Simulation summary

Calculations on Ni2InAl (P4/mmm) with MACE-MPA-0 (machine-learned potential) yield an average volume per atom of 13.9 Å³/atom. Calculations on tetragonal YIn4N5 (I4/mmm) with r2SCAN yield a density of 7.852 g/cm3, a mean nearest-neighbor separation of 2.293 Å, a lattice parameter a of 3.352 Å, a cell length c of 23.28 Å and a mean In-site bond distance (CN = 6) of 2.349 Å. Calculations on hexagonal ordered Mo0.5W0.5N (P-6m2) (P-6m2 ordering, 6% unlike pairs) with PBE yield an average volume per atom of 10.1 Å³/atom. Calculations on zinc-blende SnC with PET-OMat-S (machine-learned potential) yield a bulk modulus K of 119 GPa. With PBEsol, we obtain for CrMn2Si (Fm-3m) an E_f of -0.41 eV per atom. With PBEsol, we obtain for hexagonal ordered Ge0.75Si0.25 (P-6m2) (remark: without LO-TO splitting) a maximum zone-center phonon frequency (no LO-TO splitting) of 453 1/cm. Calculations on monoclinic GaAlS3 (Cm) with LDA yield an average volume per atom of 18.5 Å³/atom. Calculations on perovskite YCrO3 ((001)-plane biaxial strain: +1.5%) with PBEsol (remark: not the ground state) yield an average volume per atom of 10.9 Å³/atom.